[r2SCAN] LaCuOS (space group P4/nmm), Cl substituting for S, 1 in 8: average of the 4 shortest interatomic distances from the doping site = 3.222 Å, volume change per atom = 4.197 %
[PBE] GeSi3O8 (space group C2), Ag substituting for Si (site 2 of 2), 1 in 6: average of the 4 shortest interatomic distances from the doping site = 1.980 Å, volume change per atom = 0.631 %